When AuAg2Na3C6 (space group C2/m, monoclinic) is calculated with DFT-PBEsol, the formation energy is 0.42 eV per atom.
When InGa2Zn (space group P4/mmm) is calculated with DFT-HSE06 (remark: doubtful: it relaxed to a cell whose proportions differ from the given one's by over 8%), the formation energy is 0.13 eV per atom.
When Hg6STe5 (space group C222, orthorhombic) is calculated with DFT (LDA) (remark: doubtful: it includes the strain energy of another functional's geometry), the formation energy is -0.13 eV per atom.
We ran DFT-PBEsol on Tl2Ga2In3P7 (space group R3m, rhombohedral) and found that its formation energy is -0.11 eV per atom.
We ran MACE-MPA-0 (machine-learned potential) on PdTl2Cl3Br (space group Amm2, orthorhombic) and found that its formation energy is -0.91 eV per atom.
When KAgAsCl6 (space group C2) is calculated with r2SCAN+SOC, the formation energy is -0.99 eV per atom.
When AuScBa2O6 (space group Fm-3m, cubic) is calculated with r2SCAN+D3(BJ), the formation energy is -2.37 eV per atom.
When ordered LaW2PbSi0.5Ge0.5C (space group I4mm, tetragonal) is calculated with LAK (remark: doubtful: it includes the strain energy of another functional's geometry), the formation energy is 0.01 eV per atom.